Computed values

Sr<sub>2</sub>RuHgO<sub>6</sub> (C2/m, No. 12) was studied in BLYP+U, where its total magnetic moment per atom equals 0.20 μ_B/atom.
Within PBEsol, GaAl<sub>2</sub>N<sub>3</sub> (P-3m1, No. 164) (+2.4% [0001]/[1-100] shear strain) is found to have a strain energy per atom of 2.541 meV/atom and a stress in shear of 3.899 GPa.
Within HSE06, HgZnTe2 (I-42d) (at 1.5 GPa) is found to have a calculated smallest valence-to-conduction band gap at the same k-point of 1.077 eV.
Ba<sub>2</sub>TiSnSe<sub>6</sub> (Fm-3m, No. 225) was studied in PBEsol, where its longitudinal sound speed in the polycrystalline material equals 3.865 km s⁻¹, its shear sound speed (polycrystalline) equals 1.975 km s⁻¹ and its Debye temperature Θ<sub>D</sub> from the average sound velocity equals 219.0 K.